Computed values

SnLi$_{5}$ (space group Cmcm, #63) by PBE -> density ρ 2.41 g/cm^3, cohesive energy 2.16 eV atom⁻¹, electronic density of states at the Fermi level N(E$_{F}$) 0.39 per eV per atom
CoRbO$_{2}$ (space group Cmcm, #63) by r²SCAN+rVV10 -> FM stabilisation energy against the most favourable competing order -115 meV per magnetic atom